## Pr2BiO2 (I4/mmm)
r2SCAN results
remark: metallic, and in good metals electrons carry most of the heat
K/G: 2.09
longitudinal sound velocity v_L: 3.82 km/s
transverse wave speed c_T: 2.07 km/s
average sound velocity: 2.31 km/s
Θ_D: 241 K
minimal lattice thermal conductivity (k_min): 0.55 W/m·K

## NiCuSi (nickel copper silicide) (P63/mmc, no. 194)
r2SCAN results
remark: metallic, and in good metals electrons carry most of the heat
K/G: 3.22
longitudinal sound velocity v_L: 6.06 km/s
transverse wave speed c_T: 2.84 km/s
average sound velocity: 3.20 km/s
Θ_D: 426 K
minimal lattice thermal conductivity (k_min): 1.3 W/m·K

## Sn2Sb2Se5 (P-3m1, no. 164)
r2SCAN+rVV10 results
K/G: 1.65
longitudinal sound velocity v_L: 3.49 km/s
transverse wave speed c_T: 2.02 km/s
average sound velocity: 2.24 km/s
Θ_D: 223 K
minimal lattice thermal conductivity (k_min): 0.47 W/m·K

## Rb5Cd2Tl11 (Amm2)
r2SCAN results
remark: metallic, and in good metals electrons carry most of the heat
K/G: 1.93
longitudinal sound velocity v_L: 1.82 km/s
transverse wave speed c_T: 1.01 km/s
average sound velocity: 1.12 km/s
Θ_D: 100 K
minimal lattice thermal conductivity (k_min): 0.19 W/m·K

## In2AlAsSe3 (Cm, no. 8)
r2SCAN+rVV10 results
K/G: 1.85
longitudinal sound velocity v_L: 3.63 km/s
transverse wave speed c_T: 2.04 km/s
average sound velocity: 2.27 km/s
Θ_D: 224 K
minimal lattice thermal conductivity (k_min): 0.47 W/m·K

## Sr6Nb2O11 (strontium niobium oxide) (P1, no. 1)
r2SCAN results
K/G: 2.01
longitudinal sound velocity v_L: 5.72 km/s
transverse wave speed c_T: 3.12 km/s
average sound velocity: 3.48 km/s
Θ_D: 417 K
minimal lattice thermal conductivity (k_min): 1.1 W/m·K

## MnSnRuO6 (P42nm)
r2SCAN+U results
K/G: 2.00
longitudinal sound velocity v_L: 7.46 km/s
transverse wave speed c_T: 4.08 km/s
average sound velocity: 4.55 km/s
Θ_D: 615 K
minimal lattice thermal conductivity (k_min): 1.8 W/m·K

## Y-Sc-In compound YSc5In3 (P63/mcm, no. 193)
r2SCAN results
remark: metallic, and in good metals electrons carry most of the heat
K/G: 1.62
longitudinal sound velocity v_L: 4.91 km/s
transverse wave speed c_T: 2.86 km/s
average sound velocity: 3.17 km/s
Θ_D: 327 K
minimal lattice thermal conductivity (k_min): 0.71 W/m·K

## CaLaCuTe2Se (Cmcm, no. 63)
r2SCAN+rVV10 results
K/G: 2.09
longitudinal sound velocity v_L: 3.70 km/s
transverse wave speed c_T: 2.00 km/s
average sound velocity: 2.23 km/s
Θ_D: 219 K
minimal lattice thermal conductivity (k_min): 0.47 W/m·K

## Sr2Pd3ZnSi4 (strontium palladium zinc silicide) (P-4m2, no. 115)
r2SCAN results
remark: metallic, and in good metals electrons carry most of the heat
K/G: 2.23
longitudinal sound velocity v_L: 5.10 km/s
transverse wave speed c_T: 2.70 km/s
average sound velocity: 3.02 km/s
Θ_D: 339 K
minimal lattice thermal conductivity (k_min): 0.83 W/m·K

## Cu2HfSe3 (copper hafnium selenide) (P21/m, no. 11)
r2SCAN+rVV10 results
K/G: 1.80
longitudinal sound velocity v_L: 2.88 km/s
transverse wave speed c_T: 1.63 km/s
average sound velocity: 1.81 km/s
Θ_D: 194 K
minimal lattice thermal conductivity (k_min): 0.44 W/m·K

## Zr6SnC (zirconium tin carbide) (R-3, no. 148)
r2SCAN results
remark: metallic, and in good metals electrons carry most of the heat
K/G: 2.09
longitudinal sound velocity v_L: 5.14 km/s
transverse wave speed c_T: 2.78 km/s
average sound velocity: 3.10 km/s
Θ_D: 334 K
minimal lattice thermal conductivity (k_min): 0.78 W/m·K